Calculated properties

According to SevenNet-0 (machine-learned potential), CoAl<sub>2</sub> (I4/mmm, No. 139) has a K<sub>0</sub> of 107 GPa.
At the PET-OMat-S (machine-learned potential) level, Au<sub>2</sub>In<sub>2</sub>Bi (P3m1, No. 156) shows a K<sub>0</sub> of 47 GPa.
At the Stillinger-Weber (force field) level, CdZn5Se6 (P3m1) shows a K<sub>0</sub> of 63 GPa.
According to PET-OMat-S (machine-learned potential), rock-salt indium nitride has a K<sub>0</sub> of 150 GPa. Experimentally, it has a bulk modulus of 170 GPa (rocksalt).